[DFT-r2SCAN] SnNi2Mg2 (space group Immm), tin-119 Mössbauer spectra: isomer shift (IS) at the Sn site relative to CaSnO3 or SnO2 = 1.79 mm/s, quadrupole splitting ΔE_Q of Sn = -2.23 mm/s, principal EFG component V_zz at the Sn site = 25.0 ×10²¹ V/m², electric field gradient asymmetry η at the tin nucleus = 0.68
[DFT-r2SCAN] Sn3Li4O8 (space group R-3m), tin-119 Mössbauer spectra: isomer shift (IS) at the Sn site relative to CaSnO3 or SnO2 = 0.26 mm/s, quadrupole splitting ΔE_Q of Sn = -0.92 mm/s, principal EFG component V_zz at the Sn site = 11.1 ×10²¹ V/m², electric field gradient asymmetry η at the tin nucleus = 0.09
[DFT-r2SCAN] CuSnF6 (space group P-1), 119Sn Mössbauer spectrum: isomer shift (IS) at the Sn site relative to CaSnO3 or SnO2 = -0.28 mm/s, quadrupole splitting ΔE_Q of Sn = 0.83 mm/s, principal EFG component V_zz at the Sn site = -9.97 ×10²¹ V/m², electric field gradient asymmetry η at the tin nucleus = 0.08
[DFT-r2SCAN] SnRh5YP2 (space group P4/mmm), tin-119 Mössbauer spectra: isomer shift (IS) at the Sn site relative to CaSnO3 or SnO2 = 1.44 mm/s, quadrupole splitting ΔE_Q of Sn = -0.04 mm/s, principal EFG component V_zz at the Sn site = 0.52 ×10²¹ V/m², electric field gradient asymmetry η at the tin nucleus = 0.00
[r2SCAN+rVV10] tin ditelluride (space group P2_1/m), tin-119 Mössbauer spectra: isomer shift (IS) at the Sn site relative to CaSnO3 or SnO2 = 2.57 mm/s, quadrupole splitting ΔE_Q of Sn = -0.65 mm/s, principal EFG component V_zz at the Sn site = 7.48 ×10²¹ V/m², electric field gradient asymmetry η at the tin nucleus = 0.53
[r2SCAN+rVV10] SnY3Se6 (space group Cmc2_1), tin-119 Mössbauer spectra: isomer shift (IS) at the Sn site relative to CaSnO3 or SnO2 = 2.52 mm/s, quadrupole splitting ΔE_Q of Sn = -0.40 mm/s, principal EFG component V_zz at the Sn site = 4.61 ×10²¹ V/m², electric field gradient asymmetry η at the tin nucleus = 0.60
[r2SCAN+rVV10] SnSr3N (space group C2/m), tin-119 Mössbauer spectra: isomer shift (IS) at the Sn site relative to CaSnO3 or SnO2 = 2.05 mm/s, quadrupole splitting ΔE_Q of Sn = -2.23 mm/s, principal EFG component V_zz at the Sn site = 26.7 ×10²¹ V/m², electric field gradient asymmetry η at the tin nucleus = 0.22
[r2SCAN+rVV10] K2SnSb2Se6 (space group P-3), 119Sn Mössbauer spectrum: isomer shift (IS) at the Sn site relative to CaSnO3 or SnO2 = 1.41 mm/s, quadrupole splitting ΔE_Q of Sn = 0.09 mm/s, principal EFG component V_zz at the Sn site = -1.06 ×10²¹ V/m², electric field gradient asymmetry η at the tin nucleus = 0.00
[DFT-r2SCAN] V6SnSi (space group Pm-3), 119Sn Mössbauer spectrum: isomer shift (IS) at the Sn site relative to CaSnO3 or SnO2 = 1.47 mm/s, quadrupole splitting ΔE_Q of Sn = 0.00 mm/s
[DFT-r2SCAN] SnZnMg2Sr (space group I4mm), tin-119 Mössbauer spectra: isomer shift (IS) at the Sn site relative to CaSnO3 or SnO2 = 1.87 mm/s, quadrupole splitting ΔE_Q of Sn = -0.41 mm/s, principal EFG component V_zz at the Sn site = 4.95 ×10²¹ V/m², electric field gradient asymmetry η at the tin nucleus = 0.00
[DFT-r2SCAN] AgSnO5As (space group C2/c), tin-119 Mössbauer spectra: isomer shift (IS) at the Sn site relative to CaSnO3 or SnO2 = 0.08 mm/s, quadrupole splitting ΔE_Q of Sn = 1.80 mm/s, principal EFG component V_zz at the Sn site = -21.4 ×10²¹ V/m², electric field gradient asymmetry η at the tin nucleus = 0.29
[r2SCAN+rVV10] SnCuLa3Se7 (space group P6_3), tin-119 Mössbauer spectra: isomer shift (IS) at the Sn site relative to CaSnO3 or SnO2 = 1.59 mm/s, quadrupole splitting ΔE_Q of Sn = 0.19 mm/s, principal EFG component V_zz at the Sn site = -2.32 ×10²¹ V/m², electric field gradient asymmetry η at the tin nucleus = 0.00
[DFT-r2SCAN] Sn2Ag4Ba3 (space group C2/m), tin-119 Mössbauer spectra: isomer shift (IS) at the Sn site relative to CaSnO3 or SnO2 = 1.96 mm/s, quadrupole splitting ΔE_Q of Sn = 1.22 mm/s, principal EFG component V_zz at the Sn site = -14.0 ×10²¹ V/m², electric field gradient asymmetry η at the tin nucleus = 0.54
[DFT-r2SCAN] SnPt2RhBa8 (space group Cmmm), tin-119 Mössbauer spectra: isomer shift (IS) at the Sn site relative to CaSnO3 or SnO2 = 2.20 mm/s, quadrupole splitting ΔE_Q of Sn = 1.29 mm/s, principal EFG component V_zz at the Sn site = 13.5 ×10²¹ V/m², electric field gradient asymmetry η at the tin nucleus = 0.99
[DFT-r2SCAN] Sn4Cu3O12 (space group Im-3), tin-119 Mössbauer spectra: isomer shift (IS) at the Sn site relative to CaSnO3 or SnO2 = 0.06 mm/s, quadrupole splitting ΔE_Q of Sn = -0.21 mm/s, principal EFG component V_zz at the Sn site = 2.56 ×10²¹ V/m², electric field gradient asymmetry η at the tin nucleus = 0.00
[DFT-r2SCAN] SnCaGe2O6 (space group C2/c), tin-119 Mössbauer spectra: isomer shift (IS) at the Sn site relative to CaSnO3 or SnO2 = 3.14 mm/s, quadrupole splitting ΔE_Q of Sn = 2.10 mm/s, principal EFG component V_zz at the Sn site = -25.2 ×10²¹ V/m², electric field gradient asymmetry η at the tin nucleus = 0.14